Simulation summary

compound  symmetry  system  theory  remark  effective mass of electrons [mₑ]
Mg2PCl  R3m  -  PBE+D3(BJ)  doubtful: the gap is so narrow that the bands may be inverted  0.19
rhombohedral Li5F3Cl2  R-3m, no. 166  P = 1.5 GPa  PBEsol  -  0.73